Calculated properties

Within MACE-MPA-0 (machine-learned potential), monoclinic MgO$_{6}$Zn$_{5}$ (Cm) (+1.6% biaxial strain in the (001) plane) is found to have a volume per atom of 13 Å^3/atom.

Within DFT (LDA), In2GaAlSe6 (Cm) is found to have a volume per atom of 24 Å^3/atom.

cubic BaTiO3 (Pm-3m) was studied in DFT-PBEsol, where its formation energy equals -3.2 eV/atom. In experiments on BaTiO3 (P4mm), the formation enthalpy is -1659.8 kJ/mol (298 K).

Within PBE+SOC, cubic Li$_{2}$MgPb (Fm$\bar{3}$m) (on the lattice of Li2CdPb) is found to have a N(E) within ~0.2 eV of E$_{F}$ of 0.251 states/eV per atom and a ⟨v$_{F}$⟩ of 8.004 10⁵ m/s.

A sheet of CoCl2 (+2% uniaxial strain in its plane, at right angles to a shortest lattice vector) was studied in HSEsol, where its largest local magnetic moment (spin contribution) equals 2.672 μ_B.

An isolated sheet of titanium trichloride was studied in DFT-HSE06, where its largest local magnetic moment (spin contribution) equals 0.919 μ_B.

Within SevenNet-l3i5 (machine-learned potential), rhombohedral Al$_{2}$B$_{2}$O$_{7}$Pb (R32) is found to have a min. optical phonon freq. at Γ (imag. as negative) of 49.08 cm^-1.

Cd4SSeTe2 (Pm, No. 6) (biaxial ε∥ = -1.5%, (001) plane) was studied in DFT-PBEsol, where its distance from Te to its farthest first-shell neighbor equals 2.797 angstrom and its out-of-plane strain normal to (001) equals 1.658 %.